Calculated properties

When garnet phosphor {Ca11Y1}[Al4Sc3Mg1](Si9Ge3)O48 activated with cerium is calculated with DFT (PBEsol), the unit-cell parameter of the host is 12.079 angstrom.
When garnet phosphor {Ca7Lu5}[Mg3Sc3Al2](Si10Al2)O48 activated with cerium is calculated with VASP (LDA), the unit-cell parameter of the host is 11.898 angstrom, the energy of the emitted photon is 2.421 eV and the phonon broadening at 300 K is 230 meV.
When {Ca8Lu2Y2}[Hf8](Al12)O48:Ce is calculated with VASP (LDA), the unit-cell parameter of the host is 12.271 angstrom, the energy of the emitted photon is 2.760 eV and the phonon broadening at 300 K is 236 meV.